r2SCAN+rVV10 gives AgGe3Te4 (Pm) a ħω_p of 3.66 eV, a vF,rms of 6.15 ×10⁵ m/s, a ρ0 × λ of 23.7 ×10⁻¹⁶ Ω m², a minimum plasma frequency of 3.39 eV, a largest principal plasma frequency of 3.84 eV and a resistivity × MFP along the best axis of 21.8 ×10⁻¹⁶ Ω m².